Computed values

The reaction [C4H10O3Si]* + Ru(tmm)(CO)3 → [C4H10O3Si]Ru(tmm)(CO)2* + CO (Ru(tmm)(CO)3 = tricarbonyl(trimethylenemethane)ruthenium) at a full inhibitor layer of butyltrihydroxysilane (bound by Si(nBu)(OH)3 → SiC4H11O3* + ½ H2; 5.1 per nm²), less one molecule per cell, on bare (0001) face of ruthenium (lateral cell area 1.57 nm², under 10 Pa of gas) was studied in transition-state theory on optB88-vdW//r2SCAN+rVV10 (remark: not checked against measurements; the reference layer relaxed to a lower form; with estimated vibrations), where its lg(k/s⁻¹) for the reaction starting from the adsorbed state, 250 °C equals -10.3.
Within transition-state theory on optB88-vdW//r2SCAN+rVV10, the reaction Ru(Et-chd)* + H2 → Ru(H2)* + Et-chd (with the co-reactant's H-H bond parted) on amorphous Ta2O5 with 4.7 OH per nm², carrying the product of Ru(PhEt)(Et-chd) → RuC8H12* + C8H10* (and then C8H10 leaves to the gas) (lateral cell area 1.27 nm², under 10 Pa of gas) (remark: not checked against measurements; a barrierless path may exist; a higher saddle may lie on the way; a lower path may exist; one patch of a glass that a learned potential made; the precursor's own reaction is doubtful; the slab has a lower form) is found to have a log10 of the reactive sticking coefficient at 250 °C of -14.3.
Within transition-state theory on rev-vdW-DF2//r2SCAN+rVV10, the reaction SiC3H9* + Cl* → SiC2H6Cl* + CH3* at a full inhibitor layer of chlorotrimethylsilane (bound by SiMe3Cl → SiC3H9* + Cl*; 2.2 per nm²) on TiN(100) (clean surface) (in-plane cell area 1.78 nm²) (remark: r2SCAN+rVV10 missed its lab check on layers' densities and losses; faster ways of decomposing weren't searched; the product can fall back, so it assumes a further step that takes 1 s; the products may lie far above their lowest places; with estimated vibrations) is found to have a log10 of net reaction events per site per second at 150 °C, disregarding competing reactions of -5.5, a log10 of net reaction events per site per second at 250 °C, disregarding competing reactions of -4.4, a log10 of net reaction events per site per second at 350 °C, disregarding competing reactions of -3.7 and a log10 of net reaction events per site per second at 450 °C, disregarding competing reactions of -3.2.
Within optB88-vdW//r2SCAN+rVV10, the reaction [C5H7O2]* + MoO2Cl2 → Cl* + [C5H7O2]MoO2Cl* at a full inhibitor layer of acetylacetone (enol) (bound by Hacac + OH* → C5H7O2* + H2O; 2.8 per nm²), less one molecule per cell, on wurtzite CoO(0001) with 5.7 bridging OH per nm² (a model of cobalt's native oxide) (1.40 nm² cell) (remark: not checked against measurements; this method nearly closes the oxide's gap) is found to have a transition-state energy relative to the separated reactants of -1.54 eV and a reaction energy from the separated reactants to the adsorbed products of -2.05 eV.